{"compound": "Fe₁₁Ti₅O₂₄", "space_group": "P1, no. 1", "method": "r²SCAN+U", "E_form [eV atom⁻¹]": -2.24}
{"compound": "pyrochlore Gd₂Mn₂O₇", "method": "r²SCAN+U", "saturation magnetization [T]": 1.86}
{"compound": "Ni2Se3", "space_group": "P-31c", "method": "r2SCAN", "plasma frequency [eV]": 2.54, "r.m.s. Fermi speed [×10⁵ m/s]": 3.20, "ρ_0λ product [×10⁻¹⁶ Ω m²]": 28.4, "lowest plasma frequency ω_p [eV]": 2.25, "largest principal value of ω_p [eV]": 3.02, "electrical resistivity times electron mean free path (ρ·λ) for transport along the best axis [×10⁻¹⁶ Ω m²]": 21.2}
{"compound": "NaSr3TaO6", "space_group": "R-3c", "method": "r2SCAN", "mean Bader charge on sodium atoms [e]": 0.86, "mean Bader charge on strontium atoms [e]": 1.59, "mean Bader charge on tantalum atoms [e]": 2.92, "mean Bader charge on oxygen atoms [e]": -1.43}